First-principles data

## OsKOCl$_{4}$ (space group C2/m, no. 12), 2D sheet, 2L
HSE06+D3(BJ) results
remark: doubtful
net spin moment: 0.07 μ_B/atom

## VTi$_{3}$N$_{4}$ (space group Pm$\bar{3}$m, no. 221)
SevenNet-l3i5 (machine-learned potential) results
incompressibility: 272 GPa

## Al$_{3}$Cu$_{2}$Sr$_{4}$ (space group C2/m, no. 12), (110) face, 11.7 Å thick
r2SCAN results
surface energy σ: 0.77 J m-2

## Y2GeCl2 (space group R-3m), sheet, 1 layer
HSE06+D3 results
ionization energy: 4.49 eV

## GaIn$_{5}$P$_{4}$As$_{2}$ (space group Cm, no. 8)
MACE-MPA-0 (machine-learned potential) results
incompressibility: 65 GPa

## Hf$_{3}$Sc$_{2}$YN$_{6}$ (space group C2/m, no. 12)
HSE06 results
density of states within about 0.4 eV of the Fermi energy: 0.203 states/eV per atom

## Al$_{5}$Pd$_{6}$ (space group Immm, no. 71), (001) face, 6.4 Å thick
r2SCAN results
electron work function: 4.78 eV

## CaSrSi (space group F$\bar{4}$3m, no. 216), (110) face, 7.8 Å thick
GW (G0W0 from r2SCAN) results
theoretical electronic band gap: 0.79 eV

## Pt$_{4}$TiSe$_{5}$Te$_{5}$ (space group P3m1, no. 156), neutral Te vacancy (V$_{Te}$) (site 3 of 5), 45-atom host supercell, chemical potentials taken from the elemental phases
r2SCAN results
remark: doubtful: it includes the strain energy of another functional's geometry
formation energy E$_{f}$: 1.25 eV

## Al$_{2}$ZnNi$_{3}$ (space group P4/mmm, no. 123), (110) face, 6.1 Å thick
r2SCAN results
mean distance to the closest neighbouring atom: 2.416 Å
geometric slab thickness excluding atomic radii: 4.216 Å
minimum interatomic distance: 2.349 Å

## SrAuP (space group I41md), (100) surface, 6.4 Å film
SG4 results
electron work function: 3.36 eV

## Cu$_{2}$PtCo (space group I4/mmm, no. 139), (100) face, 7.3 Å thick
AM05 results
density of states within about 0.2 eV of the Fermi energy: 1.522 states/eV per atom
electron spin polarization in an energy window around E$_{F}$: -76.58 %
highest spin moment of any atom: 1.931 μ_B

## Ca$_{2}$AsI (space group R$\bar{3}$m, no. 166), (11$\bar{2}$0) face, 8.7 Å thick
HSE06 results
mean distance to the closest neighbouring atom: 2.933 Å
geometric slab thickness excluding atomic radii: 6.680 Å
minimum interatomic distance: 2.806 Å

## Bi2Pt2O7 (space group Fd-3m), Ga substituting for Pt, 1 in 8
HSE06 results
remark: doubtful: it includes the strain energy of another functional's geometry
energy of substitution: -2.48 eV

## AlGa$_{3}$As$_{3}$Sb (space group R3m, no. 160), (11$\bar{2}$0) face, 4.1 Å thick
HSE06 results
mean distance to the closest neighbouring atom: 2.426 Å
geometric slab thickness excluding atomic radii: 2.995 Å
minimum interatomic distance: 2.391 Å

## GaVO4 (space group Cmcm), (110) surface, 9.2 Å film
r2SCAN results
surface energy σ: 2.19 J m-2

## Al$_{2}$Zn$_{2}$Mg (space group I4/mmm, no. 139)
HSE06 results
density of states within about 0.2 eV of the Fermi energy: 0.227 states/eV per atom

## PdMoV$_{2}$ (space group P4/mmm, no. 123), (110) face, 6.5 Å thick
r2SCAN results
electron work function: 4.64 eV

## TiFe2Ir (space group F-43m), neutral Ir-on-Fe antisite (next to 4 Fe and 4 Ir), 32-atom cell, from the pure elements
r2SCAN results
remark: doubtful: it includes the strain energy of another functional's geometry
formation energy E$_{f}$: 0.77 eV

## Ga$_{2}$S$_{3}$ (space group Cm, no. 8)
PBEsol results
formation enthalpy: -0.69 eV atom⁻¹
observed: Ga2S3 (Cc): formation enthalpy -122.8 kcal/mol (298 K)

## SnLi$_{2}$K$_{2}$Te$_{4}$, (110) surface slab, ~9 Å thick, indexed on the ordered crystal's axes
PBEsol results
theoretical electronic band gap: 1.44 eV

## Ga$_{6}$P$_{3}$AsSb$_{2}$ (space group P3m1, no. 156), Sn replacing Sb (Sn$_{Sb}$) (site 2 of 2), 1 out of 6
r2SCAN results
theoretical energy of the lowest unoccupied state relative to the highest occupied state: 0.000 eV

## Cu$_{4}$Ag$_{5}$ (space group Fmmm, no. 69), (010) face, 6.1 Å thick
HSE06 results
electron work function: 4.25 eV

## Ru$_{2}$MnAs (space group Fm$\bar{3}$m, no. 225), neutral H interstitial defect (H$_{i}$), 32-atom host supercell, chemical potentials taken from the elemental phases
r2SCAN results
formation energy E$_{f}$: 1.14 eV